Within r²SCAN, the V_C^0 defect in GaNi2Ca2C (space group Immm) (24-atom cell, from the pure elements) is found to have a formation energy of 1.18 eV. The (11-20) surface of Y2PTe (space group R-3m) (6.1 Å film) was studied in HSE06, where its calculated band gap equals 0.00 eV. Ag3LaGa2O6 (space group C2/m) was studied in LDA (remark: doubtful), where its hole mass (harmonic mean over directions) equals 1.600 m_e. the Nb2Ta2Ti(100) surface (space group C2/m) (13.4 Å film) was studied in PET-OMat-S (machine-learned potential), where its surface energy equals 2.45 J/m². the CuScSrSeTe2(110) surface (space group Cmcm) (11.9 Å film) was studied in HSE06, where its electron affinity equals 3.60 eV. The P_C defect (next to 1 Cr and 5 Ti) in Ti3CrC2N2 (space group P4mm) (1 in 8) was studied in PBEsol+DMFT, where its largest lasting moment of a d shell in the paramagnet equals 2.402 μB and its largest instantaneous moment of a d shell equals 2.810 μB. Sn2NbSe5S (space group Cm) was studied in r2SCAN+D3(BJ), where its formation energy equals -0.60 eV per atom. Zn2Ca2SiGe (space group P-6m2) was studied in r2SCAN+SOC (remark: doubtful: the average over energy may be far from the value at the Fermi level itself, and can even change the other way), where its density of states within about 0.4 eV of the Fermi level equals 0.240 states/eV per atom. Within sX-LDA, a sheet of HfZrS2Se2 (space group Cm) (2 layers) (remark: doubtful) is found to have an ionization energy of 6.38 eV. BeHgGeSe4 (space group I-4) was studied in RS-DDH, where its calculated widest gap near the Fermi level equals 1.659 eV and its calculated gap between filled and empty levels equals 1.659 eV. Within PBEsol, the P_O defect in Zr4C3O (space group Cmmm) (1 in 4) is found to have a substitution energy of 4.26 eV. Within PBEsol, Cu3LiCl4 (space group I-42m) is found to have a volume of 19.1 Å³ per atom. Within MS-B86bl, a neutral Au-on-Te antisite in Au2AgAlTe4 (space group I-42m) (32-atom cell, from the pure elements) (remark: doubtful: it includes the strain energy of another functional's geometry) is found to have a formation energy of 1.42 eV. Ga4NiCo2Ir (space group R-3m) was studied in PBEsol+DMFT, where its largest lasting moment of a d shell in the paramagnet equals 0.425 μB, its largest instantaneous moment of a d shell equals 1.411 μB and its mass enhancement of the quasiparticles equals 1.608. Within optB88-vdW, a film, in (010) orientation, of Al2GaNiPd2Hf3 (about 12 Å thick ({10-10} on the underlying hexagonal axes)) is found to have a work function of 4.31 eV. The F_i^0 defect in ZnSnGe2O6 (space group R3) (40-atom cell) was studied in HSE06, where its density of states within about 0.4 eV of the Fermi level equals 0.036 states/eV per atom. The V_Zn^0 defect (site 2 of 3) in Zn9Mg2Ca (space group C2/m) (36-atom cell) was studied in r²SCAN, where its density of states within about 0.4 eV of the Fermi level equals 0.275 states/eV per atom. Within SG4, the Cu_Ag defect in AgTi2 (space group I4/mmm) (1 in 9) (remark: doubtful: it includes the strain energy of another functional's geometry) is found to have a substitution energy of 0.08 eV. Within r²SCAN, AgZrHfMg (space group P4mm) is found to have a density of states within about 0.2 eV of the Fermi level of 0.395 states/eV per atom and a mean Fermi velocity of 5.008 10⁵ m/s. The (10-10) surface of Hf4In2BN (space group P-3m1) (5.8 Å film) was studied in HSE06, where its work function equals 4.15 eV. Within r²SCAN, the AlGaNSb(010) surface (space group Cc) (3.7 Å film) is found to have a surface energy of 0.26 J/m². Mo2W3Ta2 (space group R-3m) was studied in HSE06, where its density of states within about 0.2 eV of the Fermi level equals 0.327 states/eV per atom. Hg3TeSe2 (space group Cmc21) was studied in r²SCAN, where its density equals 7.774 g/cm³, its mean distance to the nearest neighbour equals 2.713 Å, its lattice constant a equals 13.40 Å, its lattice constant b equals 7.725 Å, its lattice constant c equals 7.324 Å and its mean distance from Te to its 4 nearest neighbours equals 2.835 Å. Within N12, Co5V4 (space group I4/mmm) (remark: doubtful: it includes the strain energy of another functional's geometry) is found to have a formation energy of -0.14 eV per atom.